Computed values

Co₇Si₆O₁₂Cl₁₄ (P-3)
functional: r²SCAN+U+rVV10
density: 3.02 g/cm³

(012)-oriented BaAg₂Se₂ surface (Pnma)
functional: r²SCAN+rVV10
surface energy: 0.67 J/m2

HgZnTe2 (Pna21)
functional: r²SCAN
lattice thermal conductivity in its best direction at 300 K by the Boltzmann equation in r2SCAN: 1.02 W/(m K)

orthorhombic Al₂Mo₃O₁₂
functional: r²SCAN
net moment: 0.00 μB/atom

Cu₃Ge (P6₃cm)
functional: phonons alone in r²SCAN, at 300 K
mean free path of electrons at 300 K in r2SCAN, with any correction for spin-orbit coupling: 8.2 nm
phonon-limited resistivity at 300 K: 17.37 μΩ cm

CaTi3In2 (P4/mmm)
functional: r²SCAN
density: 5.36 g/cm³
cohesive energy: 3.74 eV/atom
states at Fermi level: 0.757 per eV per atom

zeta-phase Ta₄C₃
functional: GGA-PBEsol
energy of formation: -0.66 eV/atom

alpha-Zn₃(PO₄)₂, temperature: 300
functional: Boltzmann equation in the hybrid HSE06
mean lattice thermal conductivity at 300 K by the Boltzmann equation in HSE06: 3.31 W/(m K)
lattice thermal conductivity in its worst direction at 300 K by the Boltzmann equation in HSE06: 2.60 W/(m K)
ratio of the best direction's lattice thermal conductivity to the worst's at 300 K by the Boltzmann equation in HSE06: 1.54
mean width of the phonons, as a share of their frequency, at 300 K by the Boltzmann equation in HSE06: 2.53 %
share of the lattice thermal conductivity that is tunnelling between modes at 300 K by the Boltzmann equation in HSE06: 8.51 %

AgCuInGaTe₄ (I-4)
functional: AMSET without the carriers' screening of phonons (r²SCAN's bands fitted to HSE06's, with spin-orbit coupling)
mobility of electrons at 300 K by AMSET: 1508 cm²/(V s)
peak power factor with electrons at 300 K by AMSET: 6.5 μW/(cm K²)
Seebeck coefficient with 10¹⁹ electrons per cm³ at 300 K by AMSET: -76 μV/K
peak figure of merit with electrons at 300 K for an assumed lattice: 0.17
mobility of electrons at 300 K by AMSET along the second-best axis: 1459 cm²/(V s)
rate at which polar phonons scatter electrons in the pure crystal at 300 K: 10.2 per ps

PdPt3Th2Se8 (P-1)
functional: Meep, on r²SCAN+rVV10 with the gap of HSE06
wire-grid extinction ratio at 248 nm: 46.4 dB
wire-grid transmittance at 248 nm: 41 %

Al₃₂O₄₇ (P2)
functional: r²SCAN
energy of formation: -3.25 eV/atom

CuGaAlF₇ (Cc)
functional: r²SCAN+D4
net moment: 0.00 μB/atom